{"compound": "orthorhombic ordered BiSBr0.5I0.5", "space_group": "Pmm2", "method": "MACE-MPA-0+D3(BJ) (machine-learned potential)", "remark": "doubtful: it relaxed to a cell whose proportions differ from the given one's by over 8%", "lowest Γ-point phonon frequency excluding acoustic modes (imaginary reported as negative) [cm-1]": 14.86}
{"compound": "trigonal ordered Cd0.25Zn0.75Se0.75Te0.25", "space_group": "P3m1", "method": "r2SCAN", "unit cell dimension a [angstrom]": 4.137, "lattice constant c [angstrom]": 13.81, "density [g cm⁻³]": 5.460, "mean distance to the closest neighbouring atom [angstrom]": 2.514, "min. Cd–1NN distance [angstrom]": 2.628, "maximum first-shell Cd–neighbour separation r_max [angstrom]": 2.741}
{"compound": "cubic VCu3", "space_group": "Pm-3m", "method": "PBEsol", "electronic DOS in a window of about ±0.2 eV centered on the Fermi energy [states/eV per atom]": 0.679, "average v_F [10⁵ m/s]": 3.467, "spin polarization around the Fermi energy [%]": -13.38, "isotropic shear modulus μ (Hill approximation) [GPa]": 51.09, "Hill-averaged Young's modulus [GPa]": 138.1, "C11 [GPa]": 190.0}
{"compound": "tetragonal ordered LiMg0.5Hg0.5Bi", "space_group": "P-4m2", "method": "PET-OMAD-S (machine-learned potential)", "formation energy [eV atom⁻¹]": -0.31}
{"compound": "orthorhombic Cs2PbBrI3", "space_group": "Immm", "system": "-0.8% biaxial strain in the (001) plane", "method": "PBEsol", "average volume per atom [A^3/atom]": 48.7}
{"compound": "rhombohedral ordered Sr1.5Ca0.5NF", "space_group": "R-3m", "method": "PBEsol", "conduction-band effective mass [m_e]": 0.35}
{"compound": "tetragonal ordered Mg0.5Hg0.5PbP2", "space_group": "I-4", "method": "HSE06", "direction-averaged hole mass m_h (harmonic mean) [m_e]": 0.076}
{"compound": "tetragonal ordered In0.5Al0.5N", "space_group": "P-4m2", "system": "at 6 GPa", "method": "PBEsol", "remark": "doubtful", "ε(0)": 10.4}
{"compound": "Mg3S2Se", "space_group": "Cc", "method": "r2SCAN", "formation energy [eV atom⁻¹]": -1.59}
{"compound": "tetragonal LaCu2BiO2Se2", "space_group": "P4mm", "method": "LDA", "remark": "without LO-TO splitting", "highest optical phonon frequency at Γ [cm-1]": 445}
{"compound": "tetragonal MgTaN2", "space_group": "I4_1/amd", "method": "r2SCAN", "remark": "without LO-TO splitting", "highest optical phonon frequency at Γ [cm-1]": 593}
{"compound": "trigonal TiSn3S5Se3", "space_group": "P3m1", "method": "optPBE-vdW", "average volume per atom [A^3/atom]": 24.6}
{"compound": "cubic Ba2ZnSn", "space_group": "Fm-3m", "method": "HSE12+SOC", "computed bandgap [eV]": 0.20}
{"compound": "trigonal Zr3SSe5", "space_group": "P3m1", "method": "r2SCAN", "computed bandgap [eV]": 0.66}
{"compound": "CsTlIn2I4", "space_group": "P2/m", "method": "mTASK", "remark": "doubtful", "direction-averaged hole mass m_h (harmonic mean) [m_e]": 1.432}
{"compound": "trigonal Sc2InN3", "space_group": "P-3m1", "system": "-1.2% biaxial strain in the (0001) plane", "method": "GW (G0W0@r2SCAN)", "computed bandgap [eV]": 2.03}
{"compound": "rhombohedral Ti2W5", "space_group": "R-3m", "method": "HSE06", "average volume per atom [A^3/atom]": 15.8}
{"compound": "tetragonal ErFe2Si2", "space_group": "I4/mmm", "system": "+2% biaxial strain in the (001) plane, other dimensions held", "method": "r2SCAN", "remark": "doubtful", "electronic DOS in a window of about ±0.2 eV centered on the Fermi energy [states/eV per atom]": 0.913, "energy difference ΔE with respect to the unstrained lattice [meV per atom]": 10.38, "mean in-plane stress σ_∥ (positive = tensile) [GPa]": 6.216}
{"compound": "2H-TaS2", "space_group": "P6_3/mmc", "system": "+3% uniaxial strain along [11-20]", "method": "rev-vdW-DF2", "lowest Γ-point phonon frequency excluding acoustic modes (imaginary reported as negative) [cm-1]": 26.45}
{"compound": "monoclinic Ir4In4AlB", "space_group": "C2/m", "method": "LDA", "electronic DOS in a window of about ±0.4 eV centered on the Fermi energy [states/eV per atom]": 0.350}
{"compound": "Ba2AgO2F", "space_group": "R-3m", "method": "r2SCAN", "formation energy [eV atom⁻¹]": -2.52}
{"compound": "orthorhombic Zr5Sn", "space_group": "Cmmm", "method": "PBEsol", "remark": "without LO-TO splitting", "highest optical phonon frequency at Γ [cm-1]": 199}
{"compound": "rhombohedral Hf2ZnAl3", "space_group": "R-3m", "method": "HSE06", "computed bandgap [eV]": 0.00}
{"compound": "cubic RbYRuH6", "space_group": "F-43m", "method": "N12", "conduction-band effective mass [m_e]": 0.86}